Computed values

| Crystal | Symmetry | System | Method | Remark | Result |
|---|---|---|---|---|---|
| cubic Zn12Mn | Im-3 | - | r²SCAN+rVV10 | - | atomic volume 14.6 Å³/atom |
| orthorhombic Ni3CuFe | Imm2 | - | HSE03 | - | electronic density of states near the Fermi level (within about 0.2 eV) 0.366 states/eV per atom; electron spin polarization in an energy window around E_F -43.88 %; maximum atom-resolved spin moment 3.298 μB |
| rhombohedral Sn7S2Se2Te3 | R-3m | constrained to the Pb7S2Se2Te3 lattice | mBEEF | doubtful: the gap is so narrow that the bands may be crossed or inverted | theoretical E_gap 0.10 eV |
| orthorhombic BiBa3As4 | Immm | uniaxial [001] strain of +0.75% | r2SCAN meta-GGA | - | lattice constant a 4.867 Å; b-axis length 6.465 Å; c lattice constant 17.28 Å; density 5.622 g/cm3; mean nearest-neighbour distance 2.868 Å; shortest As–X distance (X in the first shell) 2.447 Å |
| monoclinic Cu2SiTe3 | Cm | Cm-ordered | BEEF-vdW | - | electronic density of states near the Fermi level (within about 0.4 eV) 0.344 states/eV per atom |
| Ta3WTi2C6 | P-3m1 | +0.5% uniaxial strain along [11-20] | HSE06 hybrid DFT | - | electronic density of states near the Fermi level (within about 0.4 eV) 0.259 states/eV per atom; E_strained − E_unstrained 0.449 meV/atom; axial stress under uniaxial loading (tensile positive) 2.722 GPa |
| MgLaNi2P2 | P-3m1 | - | OFR2 | - | electronic density of states near the Fermi level (within about 0.2 eV) 0.495 states/eV per atom |
| tetragonal Sr2Ca2AsBiO | I4mm | - | DFT (PBEsol) | - | atomic volume 26.1 Å³/atom |